First-principles data

compound & symmetry & method & result \\
\hline
hexagonal CoIn$_6$Bi$_2$ & P-62m & r2SCAN+rVV10 & mean Bader basin volume (Co) 15.9 Å³; mean Bader basin volume (In) 24.0 Å³; mean Bader basin volume (Bi) 32.8 Å³ \\
tetragonal Ni$_6$AlAs & P4/mmm & DFT-r2SCAN & mean Bader basin volume (Ni) 11.6 Å³; mean Bader basin volume (Al) 5.0 Å³; mean Bader basin volume (As) 13.7 Å³ \\
CsBaMnO4 & Pnma & r2SCAN+U & mean Bader basin volume (Cs) 30.6 Å³; mean Bader basin volume (Ba) 24.6 Å³; mean Bader basin volume (Mn) 7.5 Å³; mean Bader basin volume (O) 16.0 Å³ \\
tetragonal SrLa$_2$Zn & P4/mmm & DFT-r2SCAN & mean Bader basin volume (Sr) 30.5 Å³; mean Bader basin volume (La) 42.8 Å³; mean Bader basin volume (Zn) 32.3 Å³ \\
orthorhombic Sr$_2$PdPtBi$_4$ & Amm2 & r2SCAN+rVV10 & mean Bader basin volume (Sr) 21.8 Å³; mean Bader basin volume (Pd) 24.2 Å³; mean Bader basin volume (Pt) 27.9 Å³; mean Bader basin volume (Bi) 34.5 Å³ \\
monoclinic Mn$_3$Si$_3$O$_{10}$ & C2/c & r2SCAN+U & mean Bader basin volume (Mn) 9.3 Å³; mean Bader basin volume (Si) 2.8 Å³; mean Bader basin volume (O) 15.1 Å³ \\
monoclinic KVO$_2$(IO$_3$)$_2$ & P2$_1$/c & DFT-r2SCAN & mean Bader basin volume (K) 20.8 Å³; mean Bader basin volume (V) 7.1 Å³; mean Bader basin volume (I) 16.5 Å³; mean Bader basin volume (O) 16.0 Å³ \\
orthorhombic La$_2$Ni$_5$Zn$_5$ & Pmmm & DFT-r2SCAN & mean Bader basin volume (La) 21.0 Å³; mean Bader basin volume (Ni) 15.2 Å³; mean Bader basin volume (Zn) 14.0 Å³ \\
monoclinic Ba$_3$Rh$_2$Zn & P2$_1$/c & DFT-r2SCAN & mean Bader basin volume (Ba) 31.6 Å³; mean Bader basin volume (Rh) 32.4 Å³; mean Bader basin volume (Zn) 28.2 Å³ \\
monoclinic Na$_3$WF$_8$ & C2/c & r2SCAN+U & mean Bader basin volume (Na) 8.3 Å³; mean Bader basin volume (W) 9.1 Å³; mean Bader basin volume (F) 13.9 Å³ \\
Ga1 Mn1 Sr2 Te5 & Cmc2$_1$, no. 36 & r2SCAN+rVV10 & mean Bader basin volume (Sr) 20.8 Å³; mean Bader basin volume (Mn) 14.6 Å³; mean Bader basin volume (Ga) 17.3 Å³; mean Bader basin volume (Te) 42.7 Å³ \\
RhPdP & Pnma & DFT-r2SCAN & mean Bader basin volume (Rh) 14.1 Å³; mean Bader basin volume (Pd) 14.9 Å³; mean Bader basin volume (P) 12.4 Å³ \\